Calculated properties

- an O vacancy with added H near the interface of amorphous HfO2 on amorphous InGa3Zn2O8, 2.5 Å into the amorphous InGa3Zn2O8 from interface 1: DFT-r2SCAN (remark: one site in one model; includes a wider rearrangement of the stack; a lower structure may be missing; the passivant doesn't stay bonded at the defect; not checked against measurements) Eb(H) referenced to H interstitial 4.9 Å inside a-InGa3Zn2O8, bound > 0, EF = EV of a-InGa3Zn2O8 0.16 eV, E_bind (> 0 if bound) relative to interstitial H 4.9 Å into amorphous InGa3Zn2O8, EF at mid-gap (a-InGa3Zn2O8) 0.16 eV, binding energy of H relative to interstitial H at 4.9 Å into the amorphous InGa3Zn2O8, positive for bound, EF at the a-InGa3Zn2O8 CBM 0.16 eV